First-principles data

compound	system	functional	remark	l = 0 component of the spin population in the atom's PAW augmentation sphere [electrons]	on-site p spin magnetisation within the PAW radius [electrons]	d component of the site-projected spin magnetisation (PAW sphere) [electrons]
low-density a-InGaZnO4 model with ρ = 4.75 g·cm⁻³	Ga atom (neighbours O at 1.81, 1.82 and 1.87 Å; nearest metal In at 2.81 Å; 1.85 Å from the defect) with the most spin in its sphere at an O vacancy (charge +1; the missing O was bonded to 2 In and 1 Ga; nearest metals Ga at 1.8 Å, In at 2.1 Å, Zn at 3.3 Å, In at 3.5 Å and In at 3.7 Å)	HSE06 on r2SCAN geometries	a learned potential made the glass; this form is never the stable one in HSE06	0.054	0.078	0.015